the reaction H2O* → OH* + H* on Ir(111) precovered with 1.9 (MeCp) per nm², 1.61 nm² cell
functional: harmonic transition-state theory on optB88-vdW//rev-vdW-DF2
remark: the same calculation in rev-vdW-DF2 missed its lab check on clean surfaces' barriers
log10 of the forward rate constant in s⁻¹ (200 °C): 4.7
log10 of the forward rate constant in s⁻¹ (300 °C): 5.7
log10 of the forward rate constant in s⁻¹ (400 °C): 6.5
log10 of the backward rate constant in s⁻¹ (300 °C, per site at unit coverages): 7.6

the reaction CH3OH* → CH2OH* + H* on Rh(111) precovered with 11.9 O per nm², 1.01 nm² cell
functional: harmonic transition-state theory on r2SCAN+rVV10//rev-vdW-DF2
remark: the same calculation in rev-vdW-DF2 missed its lab check on clean surfaces' barriers; the barrier may be too high, as the path starts above the reactants' lowest state; the slab's lower magnetic state isn't used
log10 of the forward rate constant in s⁻¹ (200 °C): 2.8
log10 of the forward rate constant in s⁻¹ (300 °C): 4.6
log10 of the forward rate constant in s⁻¹ (400 °C): 5.8